Computed values

When the (110) surface of La2Rh2Au in Cmmm (7.6 Å film) is calculated with PBEsol, the work function is 2.71 eV.
When the In5PtY3(10-10) surface in P-62m (film thickness 19.2 Å) is calculated with r2SCAN+SOC, the work function is 3.71 eV.
When a slab cut parallel to the (001) plane of AlW (thickness ≈ 12 Å, indexed as {100} in the underlying cubic cell) is calculated with PBEsol, the work function is 3.71 eV.
We ran r2SCAN on a slab cut parallel to the (110) plane of Ag8ScZn2 (roughly 8 angstroms thick, using the ordered phase's crystallographic axes, outermost silver atoms replaced by copper) and found that its work function is 4.39 eV.
When the AgCa2(10-10) surface in P-62m (film thickness 14.1 Å) is calculated with r2SCAN+SOC, the work function is 2.70 eV.
We ran PBEsol on the ordered Ta0.1Nb0.9(1 1 0) surface in P4/mmm (film thickness 4.6 Å) and found that its work function is 4.51 eV.
We ran BEEF-vdW on the NiZn4Zr5(1 0 1) surface in P4/mmm (film thickness 9.6 Å) and found that its work function is 4.02 eV.
When a slab cut parallel to the (11-20) plane of CY3 (thickness ≈ 7 Å, Sc substituted for the outermost Y) is calculated with r2SCAN, the work function is 2.91 eV.